DFT results

Formula & Symmetry & Case & Method & Remark & Result \\
\hline
B2 IrAl & - & +3% uniaxial strain along [110], other dimensions held & DFT (LDA) & - & calculated bandgap 0.0 eV \\
NaMoTl$_{2}$F$_{6}$ & Fm$\bar{3}$m, No. 225 & - & DFT-HSE06 & - & largest local spin magnetic moment μ$_{spin}$ 2.597 Bohr magnetons \\
TiRhAgSn & F$\bar{4}$3m, No. 216 & - & PET-MAD-S 1.6 (machine-learned potential) & doubtful: the cell is unstable against strain in DFT & arithmetic mean of the Voigt and Reuss shear moduli 16.33 GPa; E$_{Hill}$ 47.30 GPa; elastic constant C$_{11}$ 160.2 GPa; elastic constant C$_{12}$ 148.3 GPa; elastic constant C$_{44}$ 31.17 GPa; VRH Poisson's ratio 0.448 \\
AgCuZnSiSe4 & I-4 & - & WC & - & calculated bandgap 0.2 eV \\